crystal; system; functional; remark; result
the aqueous cleavage of the Ge-H bond of Ge(SiH3)(OH)2-H (a cluster model of SiGe) by water; 3 further explicit waters, in pure water, associative path; r2SCAN-D4/SMD//B3LYP-D4; "this method missed its lab check; the change with temperature is unreliable; ωB97M-V's barriers for Ge and SiGe are far above those from measured etch rates"; "log10 of the Eyring rate per bond in s⁻¹ (80 °C, in pure water) -4.9; log10 of the Eyring rate per bond in s⁻¹ (160 °C, in pure water) -3.2"
reaction of H₃PO₄ with the Si native oxide cluster model Si(OSiH₃)₃-H in water, breaking the Si–H bond; 3 further explicit waters, etchant at 1 mol/L, associative path; LC-ωPBE-D3(BJ)/SMD//B3LYP-D4; "this method missed its lab check; the change with temperature is unreliable"; "log10 of the Eyring rate per bond in s⁻¹ (80 °C, 1 mol/L of etchant) -4.8; log10 of the Eyring rate per bond in s⁻¹ (160 °C, 1 mol/L of etchant) -3.7"
aqueous oxidation of the Si-H bond of Si(BH3⁻)(SiH3)(OH)-H (a cluster model of silicon with boron) by H2O2; 3 further explicit waters, etchant at 1 mol/L, one-step oxidation; r2SCAN-D4/SMD//B3LYP-D4; "this method missed its lab check; the change with temperature is unreliable; B3LYP-D4 and ωB97M-V disagree, so the saddle may be misplaced"; log10 of the Eyring rate per bond in s⁻¹ (80 °C, 1 mol/L of etchant) 0.8
aqueous cleavage of the Si-O bond of Si(OSiH3)2(CH3)-OSiH3 (a cluster model of a low-k organosilicate) by H2O2 (keeping its O-O bond); 3 further explicit waters, etchant at 1 mol/L, associative path; PBE0-D3(BJ)/SMD//B3LYP-D4; "this method missed its lab check; the change with temperature is unreliable"; log10 of the Eyring rate per bond in s⁻¹ (80 °C, 1 mol/L of etchant) -5.0
Al-Sb bond breaking by OH⁻(aq) in AlSb modeled as an Al(OH)₂(H₂O)-SbH₂ cluster; 3 further explicit waters, etchant at 1 mol/L, hydrolysis; PBE0-D3(BJ)/SMD//B3LYP-D4; "this method missed its lab check; the change with temperature is unreliable; the metal has fewer neighbors than in many solids, so may react far more easily than its film; the metal may hold too few waters; ωB97M-V's barriers on metals are below measured ones"; log10 of the Eyring rate per bond in s⁻¹ (80 °C, 1 mol/L of etchant) 11.4
the aqueous cleavage of the Ge-Ge bond of GeH(SiH3)2-GeH3 (a cluster model of SiGe) by OH⁻; 3 further explicit waters, etchant at 1 mol/L, direct path with no adduct; r2SCAN-D4/SMD//B3LYP-D4; "this method missed its lab check; the change with temperature is unreliable; ωB97M-V's barriers for Ge and SiGe are far above those from measured etch rates"; log10 of the Eyring rate per bond in s⁻¹ (80 °C, 1 mol/L of etchant) -3.5
aqueous-phase Si–Si bond scission by water (aided by H₃PO₄) in the Si(SiH₃)(OH)₂-SiH₃ cluster model of Si; 3 further explicit waters, etchant at 1 mol/L, direct path with no adduct; PBE0-D3(BJ)/SMD//B3LYP-D4; "this method missed its lab check; the change with temperature is unreliable"; "log10 of the Eyring rate per bond in s⁻¹ (80 °C, 1 mol/L of etchant) -2.1; log10 of the Eyring rate per bond in s⁻¹ (160 °C, 1 mol/L of etchant) -1.2"
HF-promoted aqueous Si–Br hydrolysis in SiH(SiH₃)₂–Br (a model cluster for Si after halogen etching); 3 further explicit waters, etchant at 1 mol/L, associative path; LC-ωPBE-D3(BJ)/SMD//B3LYP-D4; "this method missed its lab check; the change with temperature is unreliable; rough, as its top isn't a saddle"; log10 of the Eyring rate per bond in s⁻¹ (80 °C, 1 mol/L of etchant) 6.6
aqueous oxidation of the Si-Si bond of Si(SiH3)(NH2)(OH)-SiH3 (a cluster model of silicon with nitrogen) by HO2⁻; 3 further explicit waters, etchant at 1 mol/L, multistep oxidation; ωB97M-V/C-PCM//B3LYP-D4; "this method missed its lab check; the change with temperature is unreliable"; log10 of the Eyring rate per bond in s⁻¹ (80 °C, 1 mol/L of etchant) 8.6
breaking in water of the molybdenum–oxygen bond of MoO₂(OH)-OMoO₂OH, a cluster mimicking MoO₃, by NH₂OH binding through its own oxygen; 3 further explicit waters, etchant at 1 mol/L, a path on which the metal first binds the new group; PBE0-D3(BJ)/SMD//B3LYP-D4; "this method missed its lab check; the change with temperature is unreliable; rough, as its top isn't a saddle; the metal has fewer neighbors than in many solids, so may react far more easily than its film; the metal may hold too few waters; ωB97M-V's barriers on metals are below measured ones; forms with a further bridge, which can be much lower, were left out"; log10 of the Eyring rate per bond in s⁻¹ (80 °C, 1 mol/L of etchant) 4.8
aqueous cleavage of the Si-Si bond of SiH3-SiH3 (a cluster model of silicon) by two HF; 3 further explicit waters, etchant at 1 mol/L, its parts already together, direct path with no adduct; DLPNO-CCSD(T)/CBS//B3LYP-D4 plus ωB97M-V/SMD solvation; "this method missed its lab check; the change with temperature is unreliable"; log10 of the Eyring rate per bond in s⁻¹ (80 °C, 1 mol/L of preassociated etchant) -7.7
H2NCH2CH2NH2-assisted aqueous reaction Si(NH₂)₃-N(SiH₃)₂ + H2O (Si–N cleavage, silicon nitride cluster model); 3 further explicit waters, etchant at 1 mol/L, associative path; ωB97M-V/C-PCM//B3LYP-D4; "this method missed its lab check; the change with temperature is unreliable; probably overstates the barrier, as another protonated group would leave first; ωB97M-V's Si-N barriers are far below those from measured etch rates"; log10 of the Eyring rate per bond in s⁻¹ (80 °C, 1 mol/L of etchant) -1.3
F⁻ attack on a Sc(OH)F(H₂O)-OSc(OH)₂(H₂O) cluster representing Sc₂O₃ with Sc–O bond rupture in aqueous medium; 3 further explicit waters, etchant at 1 mol/L, a path on which the metal first binds the new group; ωB97M-V/C-PCM//B3LYP-D4; "this method missed its lab check; the change with temperature is unreliable; the metal has fewer neighbors than in many solids, so may react far more easily than its film; the metal may hold too few waters; ωB97M-V's barriers on metals are below measured ones; forms with a further bridge, which can be much lower, were left out"; log10 of the Eyring rate per bond in s⁻¹ (80 °C, 1 mol/L of etchant) 3.2
aqueous cleavage of the Si-Si bond of Si(OSiH3)(SiH3)(OH)-SiH3 (a cluster model of silicon with oxygen) by HF; 3 further explicit waters, etchant at 1 mol/L, associative path; r2SCAN-D4/SMD//B3LYP-D4; "this method missed its lab check; the change with temperature is unreliable"; log10 of the Eyring rate per bond in s⁻¹ (80 °C, 1 mol/L of etchant) 0.7
aqueous cleavage of the Si-O bond of Si(OH)2(O⁻)-OSiH3 (a cluster model of SiO2 in an alkali) by acid hydrolysis with H3O⁺; 3 further explicit waters, etchant at 1 mol/L, associative path; LC-ωPBE-D3(BJ)/SMD//B3LYP-D4; "this method missed its lab check; the change with temperature is unreliable"; "log10 of the Eyring rate per bond in s⁻¹ (80 °C, 1 mol/L of etchant) 2.0; log10 of the Eyring rate per bond in s⁻¹ (160 °C, 1 mol/L of etchant) 3.7"
bond-cleaving attack of HF, accompanied by H₃PO₄, on the Si–N bond of the Si3N4 cluster model Si(NH₂)₃-NHSiH₃ in water; 3 further explicit waters, etchant at 1 mol/L, its parts already together, associative path; PBE0-D3(BJ)/SMD//B3LYP-D4; "this method missed its lab check; the change with temperature is unreliable; probably overstates the barrier, as another protonated group would leave first; ωB97M-V's Si-N barriers are far below those from measured etch rates"; "log10 of the Eyring rate per bond in s⁻¹ (80 °C, 1 mol/L of preassociated etchant) -1.0; log10 of the Eyring rate per bond in s⁻¹ (160 °C, 1 mol/L of preassociated etchant) 1.7"
HF₂⁻-mediated Si–Si scission of Si(GeH₃)₂(OH)-SiH₃ (a cluster representing SiGe) in aqueous medium; 3 further explicit waters, etchant at 1 mol/L, associative path; LC-ωPBE-D3(BJ)/SMD//B3LYP-D4; "this method missed its lab check; the change with temperature is unreliable"; log10 of the Eyring rate per bond in s⁻¹ (80 °C, 1 mol/L of etchant) -3.1
Ge-Si bond breaking by HF₂⁻(aq) in SiGe modeled as a GeH₂(OH)-SiH₃ cluster; 3 further explicit waters, etchant at 1 mol/L, direct path with no adduct; ωB97M-V/C-PCM//B3LYP-D4; "this method missed its lab check; the change with temperature is unreliable; ωB97M-V's barriers for Ge and SiGe are far above those from measured etch rates"; log10 of the Eyring rate per bond in s⁻¹ (80 °C, 1 mol/L of etchant) -10.0
the aqueous cleavage of the Si-O bond of Si(OSiH3)2(OH)-OSiH3 (a cluster model of SiO2) by H3PO4; 3 further explicit waters, etchant at 1 mol/L, associative path; ωB97M-V/C-PCM//B3LYP-D4; "this method missed its lab check; the change with temperature is unreliable"; "log10 of the Eyring rate per bond in s⁻¹ (80 °C, 1 mol/L of etchant) -0.2; log10 of the Eyring rate per bond in s⁻¹ (160 °C, 1 mol/L of etchant) 0.1"
Si–H bond-breaking reaction of Si(GeH₃)₂(SiH₃)–H, a cluster model for SiGe, with HF₂⁻(aq); 3 further explicit waters, etchant at 1 mol/L, associative path; LC-ωPBE-D3(BJ)/SMD//B3LYP-D4; "this method missed its lab check; the change with temperature is unreliable"; log10 of the Eyring rate per bond in s⁻¹ (80 °C, 1 mol/L of etchant) -2.5
aqueous cleavage of the Si-Si bond of SiH3-SiH3 (a cluster model of silicon) by HF with HCl; 3 further explicit waters, etchant at 1 mol/L, its parts already together, direct path with no adduct; ωB97M-V/C-PCM//B3LYP-D4; "this method missed its lab check; the change with temperature is unreliable"; log10 of the Eyring rate per bond in s⁻¹ (80 °C, 1 mol/L of preassociated etchant) -6.2
the aqueous cleavage of the Ti-N bond of Ti(OH)3-NH2 (a cluster model of the oxidised surface of a nitride of Ti) by HCl; 3 further explicit waters, etchant at 1 mol/L, its parts already together, a path on which the metal first binds the new group; PBE0-D3(BJ)/SMD//B3LYP-D4; "this method missed its lab check; the change with temperature is unreliable; a lower path may exist; the metal has fewer neighbors than in many solids, so may react far more easily than its film; the metal may hold too few waters; ωB97M-V's barriers on metals are below measured ones"; log10 of the Eyring rate per bond in s⁻¹ (80 °C, 1 mol/L of preassociated etchant) -2.2
aqueous cleavage of the Ge-Ge bond of Ge(GeH3)(OH)2-GeH3 (a cluster model of germanium) by HF with acetic acid; 3 further explicit waters, etchant at 1 mol/L, its parts already together, associative path; r2SCAN-D4/SMD//B3LYP-D4; "this method missed its lab check; the change with temperature is unreliable; ωB97M-V's barriers for Ge and SiGe are far above those from measured etch rates"; log10 of the Eyring rate per bond in s⁻¹ (80 °C, 1 mol/L of preassociated etchant) -6.9
Si-Ge bond breaking by OH⁻(aq) in SiGe modeled as a Si(SiH₃)₂(OH)-GeH₃ cluster; 3 further explicit waters, etchant at 1 mol/L, direct path with no adduct; ωB97M-V/C-PCM//B3LYP-D4; "this method missed its lab check; the change with temperature is unreliable; ωB97M-V's barriers for Ge and SiGe are far above those from measured etch rates"; log10 of the Eyring rate per bond in s⁻¹ (80 °C, 1 mol/L of etchant) 4.9